reaction Ru(cod)(CO)3(g) + 2 H2(g) → Ru(s) + 4 C2H4(g) + 3 CO(g), cod: 1,5-cyclooctadiene | rev-vdW-DF2 (remark: this method missed its lab check, putting depositions too far uphill) | reaction energy (electronic) 3.80 eV | Gibbs free energy of reaction at 200 °C and 1 bar partial pressure of each gas 0.25 eV | Gibbs free energy of reaction at 300 °C and 1 bar partial pressure of each gas -0.47 eV | Gibbs free energy of reaction at 400 °C and 1 bar partial pressure of each gas -1.17 eV
reaction Rh(acac)3(g) + 24 O3(g) → Rh(s) + 15 CO2(g) + 21/2 H2(g) + 24 O2(g), acac: acetylacetonate | rev-vdW-DF2 (remark: this method missed its lab check, putting depositions too far uphill) | reaction energy (electronic) -76.68 eV | Gibbs free energy of reaction at 200 °C and 1 bar partial pressure of each gas -94.15 eV | Gibbs free energy of reaction at 300 °C and 1 bar partial pressure of each gas -97.44 eV | Gibbs free energy of reaction at 400 °C and 1 bar partial pressure of each gas -100.70 eV
the reaction MoCp(CO)2(NO)(g) + 5/2 CH3OH(g) → Mo(s) + CpH(g) + 9/2 HCHO(g) + NO(g) | optB88-vdW//rev-vdW-DF2 (remark: this method missed its lab check, putting depositions too far uphill) | reaction energy (electronic) 5.96 eV | Gibbs free energy of reaction at 200 °C and 1 bar partial pressure of each gas 3.42 eV | Gibbs free energy of reaction at 300 °C and 1 bar partial pressure of each gas 2.98 eV | Gibbs free energy of reaction at 400 °C and 1 bar partial pressure of each gas 2.55 eV